Calculated properties

Formula; Space group; Functional; Remark; Result
NaGa4 intermetallic; No. 139; DFT-HSE06; -; density 4.98 g/cm³
chromium cobalt boride CrCoB2; No. 59; DFT-PBE; -; "shear modulus 187 GPa; Young's modulus 464 GPa"
actinium cobalt germanide AcCo2Ge2; No. 139; DFT-r2SCAN; -; volume 18.6 Å³ per atom
YbSbO4; I41/amd; DFT-r2SCAN; -; theoretical band gap 0.86 eV
FeGaO2F2; No. 109; r2SCAN+U; -; volume 10.8 Å³ per atom
Sc3Ir5B2; P4/mbm; DFT-r2SCAN; -; volume 14.0 Å³ per atom
ScTi2AlGe; I4/mmm; DFT-PBE; -; formation energy -0.59 eV per atom
Ca3CrN3; Cmcm; DFT-PBE; -; formation energy -0.92 eV per atom
Ta4W3Os2Cu intermetallic; No. 166; DFT-PBE; -; "density 17.61 g/cm³; cohesive energy 7.93 eV/atom; states at Fermi level 0.42 per eV per atom"
barium magnesium antimonide BaMg5Sb4; No. 164; HSEsol; -; "theoretical least direct gap 1.69 eV; density 4.35 g/cm³; energy above competing phases 7 meV/atom"
rubidium chromium oxide RbCrO2; No. 194; r2SCAN+U; the magnetic order is undecided; magnetic moment 0.00 μB per atom
PbGeTeO6; P312; DFT-r2SCAN; -; "density 6.77 g/cm³; cohesive energy 4.33 eV/atom"